Calculated properties

HSE06 predicts that an O vacancy near the SiO₂/Al₀.₂₅Ga₀.₇₅N interface, polar faces of Al₀.₂₅Ga₀.₇₅N (1.1 Å into the amorphous SiO2 from interface 2, the N face, (000-1), of Al0.25Ga0.75N against SiO2, total charge 0, reaction: Si-Si + H2O → Si-OH + H-Si) (remark: one path at one site in one model; the bonds that change differ from those named; an end point may not be fully relaxed; the reactants have a lower arrangement; not checked against measurements) has a formation energy of the initial state from the neutral site and gas-phase H₂O of -0.16 eV.
RPBE gives near-interface V_O, amorphous SiO₂ on 1L MoS₂ (4.5 Å into the amorphous SiO2 from interface 1, total charge 0, reaction: Si-Si + H2O → Si-OH + H-Si) (remark: one path at one site in one model; may include a change elsewhere in the stack; the reactants have a lower arrangement; not checked against measurements) a formation energy of the initial state from the neutral site and gas-phase H₂O of -0.10 eV.
RPBE gives an O vacancy near the SiO₂/Si(001) interface (model 3) (0.9 Å into the Si from interface 1, total charge 0, reaction: Si-Si + H2O → Si-OH + H-Si) (remark: one path at one site in one model; the bonds that change differ from those named; the reactants have a lower arrangement; not checked against measurements) a formation energy of the initial state from the neutral site and gas-phase H₂O of 0.59 eV.
RPBE predicts that a regular Si-O bond near the interface of amorphous SiO2 on β-Ga2O3(-201) (1.7 Å into the amorphous SiO2 from interface 1, total charge 0, reaction: Si-O + H2O → Si-OH + H-O) (remark: one path at one site in one model; the bonds that change differ from those named; not checked against measurements) has a formation energy of the initial state from the neutral site and gas-phase H₂O of 1.54 eV, a transition-state energy relative to the isolated neutral site and gas-phase H₂O of 1.66 eV and a final-state energy relative to the isolated neutral site and gas-phase H₂O of 0.58 eV.
HISS gives an O vacancy near the interface of amorphous Al2O3 on amorphous SiO2 (6.1 Å into the amorphous SiO2 from interface 1, total charge 0, reaction: among the atoms of Si-Si + H2O, a step that breaks O-H and forms Si-H) (remark: one path at one site in one model; may include a change elsewhere in the stack; the start is hardly a minimum; not checked against measurements) a formation energy of the initial state from the neutral site and gas-phase H₂O of -0.38 eV.